According to PET-OMAD-S (machine-learned potential), CuTaTe3 (Amm2, #38) has a bulk elastic modulus of 54 GPa.
At the DFT (PBE) level, LaScAl2O6 (P4/mmm, #123) (remark: doubtful) shows a m_h* (harmonic average over directions) of 0.848 mₑ.
At the DFT (PBEsol) level, Mo2Co (I4/mcm, #140) shows a calculated band gap E_g of 0.00 eV.
At the revPBE level, Co2AgPd (P2/m, #10) shows a net spin moment of 0.95 Bohr magnetons per atom.